| Formula | Symmetry | Case | Theory | Remark | Theoretical bandgap energy [eV] | experiment |
|---|---|---|---|---|---|---|
| SrMg$_{2}$F$_{6}$ (strontium magnesium fluoride) | P$\bar{3}$1m | - | HSE | - | 9.37 | - |
| intermetallic Ti$_{4}$CoPd | P4/mmm | (110) surface plane, thickness t = 8.5 Å | GGA-PBEsol | - | 0.00 | - |
| Ru6TaMo5Ni4 | Fmm2 | - | HSE | - | 0.00 | - |
| Cr$_{2}$O$_{3}$ (chromium oxide) | Immm | (010) surface plane, thickness t = 7.7 Å | HSE | not the ground state | 2.81 | bulk Cr2O3 (R-3c): band gap 3.35 eV |